Cu6InGa in Pmm2 by DFT-r2SCAN (remark: metallic, and in good metals electrons carry most of the heat) → ratio of bulk to shear moduli (K/G) 3.56, longitudinal sound velocity vL 4.55 km s⁻¹, S-wave velocity VS 2.06 km s⁻¹, vm 2.32 km s⁻¹, Debye temperature θD 294 K, minimum lattice thermal conductivity κ_min 0.87 W/m·K
Y5Mo2O12 in Pmn21 by r2SCAN+U → ratio of bulk to shear moduli (K/G) 2.26, longitudinal sound velocity vL 6.85 km s⁻¹, S-wave velocity VS 3.61 km s⁻¹, vm 4.04 km s⁻¹, Debye temperature θD 508 K, minimum lattice thermal conductivity κ_min 1.4 W/m·K
VCrPd6 in P4/mmm by DFT-r2SCAN (remark: metallic, and in good metals electrons carry most of the heat) → ratio of bulk to shear moduli (K/G) 2.64, longitudinal sound velocity vL 5.00 km s⁻¹, S-wave velocity VS 2.51 km s⁻¹, vm 2.81 km s⁻¹, Debye temperature θD 342 K, minimum lattice thermal conductivity κ_min 0.93 W/m·K
Zn5Al2S8 in I-4m2 by DFT-r2SCAN → ratio of bulk to shear moduli (K/G) 1.93, longitudinal sound velocity vL 5.62 km s⁻¹, S-wave velocity VS 3.11 km s⁻¹, vm 3.46 km s⁻¹, Debye temperature θD 379 K, minimum lattice thermal conductivity κ_min 0.89 W/m·K
hexagonal MoWSe3S in P-6m2, hexagonal by r2SCAN+rVV10 → ratio of bulk to shear moduli (K/G) 1.41, longitudinal sound velocity vL 3.69 km s⁻¹, S-wave velocity VS 2.23 km s⁻¹, vm 2.46 km s⁻¹, Debye temperature θD 270 K, minimum lattice thermal conductivity κ_min 0.61 W/m·K
triclinic Mo6YSe4S4 in P1, triclinic by DFT-r2SCAN (remark: metallic, and in good metals electrons carry most of the heat) → ratio of bulk to shear moduli (K/G) 2.34, longitudinal sound velocity vL 4.05 km s⁻¹, S-wave velocity VS 2.11 km s⁻¹, vm 2.37 km s⁻¹, Debye temperature θD 260 K, minimum lattice thermal conductivity κ_min 0.63 W/m·K
cubic RhCoHfSc in F-43m, cubic by DFT-r2SCAN (remark: metallic, and in good metals electrons carry most of the heat) → ratio of bulk to shear moduli (K/G) 2.02, longitudinal sound velocity vL 5.04 km s⁻¹, S-wave velocity VS 2.75 km s⁻¹, vm 3.07 km s⁻¹, Debye temperature θD 359 K, minimum lattice thermal conductivity κ_min 0.91 W/m·K
tetragonal Pt3Fe2V in P4/mmm, tetragonal by DFT-r2SCAN (remark: metallic, and in good metals electrons carry most of the heat) → ratio of bulk to shear moduli (K/G) 2.04, longitudinal sound velocity vL 5.06 km s⁻¹, S-wave velocity VS 2.76 km s⁻¹, vm 3.07 km s⁻¹, Debye temperature θD 381 K, minimum lattice thermal conductivity κ_min 1.0 W/m·K
cubic ammonium hexachlorostannate in Fm-3m, cubic by r2SCAN+rVV10 → ratio of bulk to shear moduli (K/G) 1.91, longitudinal sound velocity vL 3.84 km s⁻¹, S-wave velocity VS 2.13 km s⁻¹, vm 2.38 km s⁻¹, Debye temperature θD 291 K, minimum lattice thermal conductivity κ_min 0.76 W/m·K
cubic Pd6IrMn in Fm-3m, cubic by DFT-r2SCAN (remark: metallic, and in good metals electrons carry most of the heat) → ratio of bulk to shear moduli (K/G) 2.78, longitudinal sound velocity vL 4.82 km s⁻¹, S-wave velocity VS 2.38 km s⁻¹, vm 2.67 km s⁻¹, Debye temperature θD 324 K, minimum lattice thermal conductivity κ_min 0.89 W/m·K
tetragonal RuTiSr3O7 in I4mm, tetragonal by DFT-r2SCAN (remark: metallic, and in good metals electrons carry most of the heat) → ratio of bulk to shear moduli (K/G) 1.77, longitudinal sound velocity vL 7.04 km s⁻¹, S-wave velocity VS 4.00 km s⁻¹, vm 4.44 km s⁻¹, Debye temperature θD 563 K, minimum lattice thermal conductivity κ_min 1.5 W/m·K
PbGa2O4 in Ama2 by DFT-r2SCAN → ratio of bulk to shear moduli (K/G) 1.95, longitudinal sound velocity vL 4.18 km s⁻¹, S-wave velocity VS 2.30 km s⁻¹, vm 2.57 km s⁻¹, Debye temperature θD 309 K, minimum lattice thermal conductivity κ_min 0.80 W/m·K
orthorhombic CdPtCa in Pnma, orthorhombic by DFT-r2SCAN (remark: metallic, and in good metals electrons carry most of the heat) → ratio of bulk to shear moduli (K/G) 2.92, longitudinal sound velocity vL 3.59 km s⁻¹, S-wave velocity VS 1.74 km s⁻¹, vm 1.96 km s⁻¹, Debye temperature θD 208 K, minimum lattice thermal conductivity κ_min 0.50 W/m·K
rhombohedral In2AsSe in R-3m, rhombohedral by DFT-r2SCAN (remark: metallic, and in good metals electrons carry most of the heat) → ratio of bulk to shear moduli (K/G) 1.87, longitudinal sound velocity vL 4.14 km s⁻¹, S-wave velocity VS 2.31 km s⁻¹, vm 2.57 km s⁻¹, Debye temperature θD 267 K, minimum lattice thermal conductivity κ_min 0.59 W/m·K
monoclinic C16H12 in P2_1/c, monoclinic by r2SCAN+rVV10 → ratio of bulk to shear moduli (K/G) 2.45, longitudinal sound velocity vL 3.79 km s⁻¹, S-wave velocity VS 1.95 km s⁻¹, vm 2.18 km s⁻¹, Debye temperature θD 309 K, minimum lattice thermal conductivity κ_min 0.97 W/m·K
Ti2S3 in R-3 by DFT-r2SCAN (remark: metallic, and in good metals electrons carry most of the heat) → ratio of bulk to shear moduli (K/G) 1.36, longitudinal sound velocity vL 6.83 km s⁻¹, S-wave velocity VS 4.16 km s⁻¹, vm 4.60 km s⁻¹, Debye temperature θD 525 K, minimum lattice thermal conductivity κ_min 1.2 W/m·K